## Ba3Si2B6O16 in P-1
r2SCAN results
K: 84.5 GPa

## intermetallic Rh3PtGa2 in Pmc2_1
r2SCAN results
DOS(E_F): 0.64 per eV per atom

## KAg2RhCl6 in R-3
r²SCAN+rVV10 shifted to the HSE06 gap results
ordinary-ray index of refraction at a wavelength of 589 nm: 1.98
n_c(589 nm): 1.88

## Ca2Sc4P3O2 in I4/mmm
r2SCAN results
Sc quadrupolar coupling constant C_Q (absolute value): 26.5 MHz
highest pure quadrupole resonance frequency of scandium: 5.45 MHz
oxygen electric field gradient (V_zz): 0.08 ×10²¹ V/m²
η_Q(O): 0.00
O quadrupolar coupling constant C_Q (absolute value): 0.052 MHz
highest pure quadrupole resonance frequency of oxygen: 0.016 MHz